Simulation summary

α-quartz SiO$_{2}$(10$\bar{1}$0) surface with 7.6 vicinal Si-OH groups per nm², etch step (*O)Si(OH)3 + H2O(g) + H2O(g) → *OH + H2O(g) + Si(OH)4(g) (H2O breaking the last Si-O back bond, with a second H2O as the proton's relay; once the site has reacted with 2 H2O), 1.31 nm² cell by HSE06-D3(BJ)//r2SCAN+rVV10 => calculated E$_{gap}$ (thin slab, incl. surface states, before reaction) 7.48 eV, slab valence band maximum (VBM) including surface states, relative to vacuum, before reaction -8.95 eV, lowest unoccupied level of the slab relative to the vacuum level before reaction -1.46 eV
amorphous In-Ga-O with In:Ga = 1:1, O atom (bonded to 1 In and 2 Ga at 1.85 to 2.29 Å), defect-free, quenched sample 5 by r2SCAN with semicore states (remark: such values missed their lab check; a learned potential made the glass) => nuclear quadrupole coupling constant C_Q of ¹⁷O 5.66 MHz
AlRh (Pm$\bar{3}$m), randomly distributed substitutional Mg on Al sites, 6.1 per 100 lattice sites, or 12% of the Al sites by DFT (PBEsol) => atomic RMSD from ideal lattice sites 0.04 Å, peak principal strain w.r.t. the perfect crystal of equal volume, any cell, error up to 2 percentage points 0.1 %
a-HfO$_{2}$-coated a-InGaZn$_{4}$O$_{7}$, O atom (bonded to 1 Ga at 1.89 Å, 2 Zn at 2.00 to 2.02 Å and 1 Hf at 2.32 Å; 2.8 Å from the defect's centre; 0.6 Å into the amorphous InGaZn4O7 from the interface) at an O vacancy with 2 N in place of 2 O beside it (charge 0; 1.1 Å into the amorphous InGaZn4O7 from the interface) in a stack by hybrid DFT (HSE06) (remark: one small model of the interface; includes a wider rearrangement of the stack) => ground-state intrinsic atomic orbital (IAO) charge on the oxygen atom -1.08 e
amorphous phase of In-Ga-Zn-O with 2:1:1 cation stoichiometry, O atom (bonded to 2 In and 1 Zn; to 3 In and 1 Zn without the defect; 3.37 Å from the defect) at an O vacancy (charge +2; the missing O was bonded to 1 In and 2 Ga; nearest metals Ga at 1.7 Å, Ga at 2.2 Å, In at 2.3 Å, Zn at 3.1 Å and In at 3.3 Å) by DFT (r2SCAN) (remark: not checked against measurements; a learned potential made the glass; includes a lasting rearrangement of the glass; without the cell's charged background, about 0.2 eV higher per unit of positive charge; with the core hole its sign may differ) => ΔE$_{B}$(O 1s, initial state) with respect to the pristine-film O average -0.12 eV, initial-state contribution to the O 1s binding energy shift, referenced to the same atom with no defect present -0.26 eV
tetragonal O$_{3}$PbTi, gold incorporated on the titanium sublattice (Au$_{Ti}$) by G0W0 from r2SCAN + r2SCAN relaxation energies (remark: spin-orbit coupling matters here, and is left out; less sure for a partly filled d or f shell; the host's gap is unsure; not converged with the cell's size; not checked against measurements) => ε(−/3−) − E$_{v}$ 1.32 eV
wurtzite GaN, nitrogen-arsenic pair (N$_{i}$–As$_{N}$), net spin 0 μB at charge +1 and 1 μB at charge 0, in a metastable form at charge +1 by DFT (r2SCAN) (remark: the pair isn't bound at some charges) => total mass-weighted distortion ΔQ (+1/0) 1.16 amu^½ Å, largest single-atom relaxation between charge states +1 and 0 0.06 Å
diffusion of the pair of substitutional Al and a vacancy on Si sites along the (011) twin boundary in MnP-type NiSi by DFT (PBEsol) (remark: not checked against measurements) => ΔE$_{seg}$ (reference: same defect in bulk NiSi, negative = segregation favored) -0.32 eV
hydrogenated amorphous silicon carbonitride (SiCN:H) with 21% H (modelled as Si46N32C26H28), reaction Si-N + H2 → Si-H + H-N of one molecule with one Si-N bond, at one 1.74 Å bond picked as typical, with the attacked Si bonded to 2 N and 2 C, and the leaving N to 3 Si at angles of 90° and 129° to the bond by r2SCAN on r2SCAN+rVV10 geometries (remark: the same calculation in r2SCAN+rVV10 missed its lab check on reaction energies; the glass is a bond-switching model; other bonds change too; this glass's gap and easiest reactions may be those of defects; the attacked bond doesn't fully break) => ΔE$_{r}$ with respect to the isolated gas molecule and the empty glass host (exothermic if < 0) 1.69 eV
a free-standing (-111) film of 6 cation layers cut from monoclinic (P21/c) HfO2, bare, doped with 2 Lu for Hf and 1 O vacancy per 44 Å² cell, dopants in the second cation layer by r2SCAN+rVV10 (remark: this method missed its lab check; includes a move of the O vacancy to the surface) => Lu segregation energy from the middle of the slab, negative values favourable -0.568 eV per Lu
rhombohedral Bi2Se3, Ce-on-Bi substitution by r2SCAN+rVV10 => unpaired-spin count for q = +1 0.0, unpaired-spin count for q = 0 1
interstitial oxygen near the interface between amorphous Al$_{2}$O$_{3}$ and the underlying amorphous InGaZnO$_{4}$, 4.1 Å into the amorphous InGaZnO4 from interface 2, bonded to 1 Ga + 1 O + 1 Zn at charge 0, bonded to 1 Al + 2 In + 1 Zn at charge -2 by DFT (r2SCAN) (remark: one site in one model; includes a wider rearrangement of the stack; not converged with the cell's size; its depth differs with its charge; the same calculation in HSE06 missed its lab check) => (0/-2) charge transition level above the VBM of amorphous InGaZnO$_{4}$ 0.53 eV
monoclinic Ga$_{2}$O$_{3}$, lead incorporated on the gallium sublattice (Pb$_{Ga}$), octahedral Ga site, charge +1, no free-carrier scattering, 1e20 defects/cm³, averaged over directions by r2SCAN + T-matrix and Boltzmann transport (remark: this method missed its lab check on dopants that give free carriers; the defect's scattering is probably a little low) => lattice thermal conductivity at room temperature with defect scattering from force-constant changes only 17.1 W m⁻¹ K⁻¹
NNb (P$\bar{6}$m2), tantalum incorporated on the niobium sublattice (Ta$_{Nb}$) by DFT (r2SCAN) => Ta Bader charge 1.75 e, Ta site moment, m(Ta) 0 μ_B, defect relaxation volume -0.1 Å³, d$_{min}$(Ta-N) 2.21 Å
a-InGaZnO$_{4}$, O atom (bonded to 1 In, 1 Ga and 1 Zn; 3.53 Å from the defect) at an O vacancy holding one H (charge -1; as H on metal; the missing O was bonded to 1 In, 2 Ga and 1 Zn; nearest metals Ga at 1.5 Å, Zn at 1.7 Å, In at 2.4 Å, Ga at 2.5 Å and Ga at 2.9 Å) by DFT (r2SCAN) (remark: not checked against measurements; a learned potential made the glass; it may ionize in a larger cell; metals trap two of the electrons, and in HSE06 such forms are almost never as stable as charge +1; without the cell's charged background, about 0.2 eV higher per unit of positive charge; with the core hole its sign may differ) => ΔE$_{B}$(O 1s, initial state) with respect to the pristine-film O average -0.18 eV, initial-state contribution to the O 1s binding energy shift, referenced to the same atom with no defect present -0.06 eV
Si–O bond-breaking reaction of SiF$_{3}$-OSiH$_{3}$ (SiO$_{2}$ cluster model) in water with NH$_{2}$OH as the O-nucleophile, 3 further explicit waters, etchant at 1 mol/L, associative path by PBE0-D3(BJ)/SMD//B3LYP-D4 (remark: this method missed its lab check; the change with temperature is unreliable) => base-10 logarithm of the per-bond Eyring rate in s⁻¹ at 80 °C and an etchant concentration of 1 mol L⁻¹ 6.8
one F atom replacing one O atom in amorphous Ga-Zn oxide (Ga:Zn atomic ratio 1:1), at an O site originally bonded to Ga at 1.86 Å, Ga at 1.87 Å, Zn at 1.93 Å by hybrid DFT (HSE06) (remark: a learned potential made the glass; not checked against measurements; one site in one model) => Fermi level, counted upwards from the conduction band minimum, at which the ion takes two electrons and parts into a neutral O vacancy and a distant ion (charge +1) -0.25 eV
α-Al$_{2}$O$_{3}$, sodium incorporated on the aluminum sublattice (Na$_{Al}$), charge 0, spin 1, about C1 symmetry, nucleus: O with 4 Al at 1.87 to 2.04 Å, 2.17 Å from the atom with the most spin by hybrid DFT (HSE06) => oxygen-17 hyperfine interaction tensor eigenvalue closest to zero -1.97 MHz, principal component of A(¹⁷O) with the second-largest magnitude -2.10 MHz, largest-magnitude principal value of the ¹⁷O hyperfine tensor -78.0 MHz, core spin-polarisation contribution to A$_{iso}$(¹⁷O) 21.1 MHz
monoclinic HfO$_{2}$, hydrogen-tin pair (H$_{i}$–Sn$_{Hf}$), net spin 1 μB at charge 0 and 0 μB at charge -1, in a metastable form at charge 0 by DFT (r2SCAN) (remark: one charge is never the lowest (negative U); it has rearranged away from the named sites; this method missed its lab check) => ε(0/−) − E$_{v}$ 1.94 eV, E$_{c}$ − ε(0/−) 2.65 eV
P in place of Si at the coincidence-lattice heterointerface of C54 TiSi$_{2}$(001) and a graphene bilayer, one solute atom per 0.59 nm², matched at 1:4 surface cells, rotated by 0.1°, graphene strained by -2.8% and -3.4%, with a the shortest axis and c the longest by r2SCAN+rVV10 (remark: the same calculation in r2SCAN missed its lab check; an idealized interface, with no sites tried inside the graphene; the fracture surfaces are metastable) => free-surface minus interface segregation energy per solute atom (Rice-Wang, negative = embrittling), with the solute on the TiSi$_{2}$ fracture surface 0.15 eV, change in work of separation per unit area, solute on the TiSi$_{2}$ fracture surface 0.04 J m⁻²
clean TiN(100) surface, ordered monolayer of the sulfonic acid C6H6O3S (R-SO3H → RSO3* + ½ H2, R = phenyl) by optB88-vdW on rev-vdW-DF2 geometries (remark: not checked against measurements; a small difference, which magnifies errors) => energy change per molecule added on taking the packing density from 3.20 to 3.74 per nm² (negative if energy is released) -2.2 eV, energy change per molecule added on taking the packing density from 3.74 to 4.48 per nm² (negative if energy is released) -2.4 eV
protolytic elimination of CH$_{4}$ from W(CH$_{3}$)$_{6}$ + HBr to form W(CH$_{3}$)$_{5}$Br in the gas phase by ωB97M-V//ωB97X-D3(BJ) => Eckart tunnelling correction κ for the highest-energy TS at 100 °C 1, Eckart tunnelling correction κ for the highest-energy TS at 200 °C 1, Eckart tunnelling correction κ for the highest-energy TS at 300 °C 1, Eckart tunnelling correction κ for the highest-energy TS at 400 °C 1
rock-salt MgO, vacancy-gallium pair (V$_{O}$–Ga$_{Mg}$), in its lowest form at each charge by hybrid DFT (HSE06) (remark: not checked against measurements) => change in defect formation energy at -1.5% volumetric strain under hydrostatic deformation, charge state -1, Fermi level at the VBM 227 meV, change in defect formation energy at +1.5% volumetric strain under hydrostatic deformation, charge state -1, Fermi level at the VBM -228 meV, change in defect formation energy at -2% biaxial strain in the (001) plane, most favorable orientation, charge state -1, Fermi level at the VBM 322 meV, change in defect formation energy at +2% biaxial strain in the (001) plane, most favorable orientation, charge state -1, Fermi level at the VBM -513 meV, change in defect formation energy at -1% strain under uniaxial stress along [110] for charge state -1, most favorable orientation, Fermi level at the VBM 54 meV, change in defect formation energy at +1% strain under uniaxial stress along [110] for charge state -1, most favorable orientation, Fermi level at the VBM -163 meV
H-terminated Si(100)-(2×1) (one H per dimer atom), etch step H(g) → H (on the site's neighbour Si), with the surface's Si-Si parted (the first reaction of H• near the Si-Si back bond of (*Si)2(*SiH)SiH; biaxially strained by -2%), 1.14 nm² cell by r2SCAN+rVV10 (remark: this method missed its lab check on barriers; another bond may react more easily; no saddle was found; semilocal DFT tends to lower or remove radicals' barriers) => energy barrier measured from the path's initial state 0.00 eV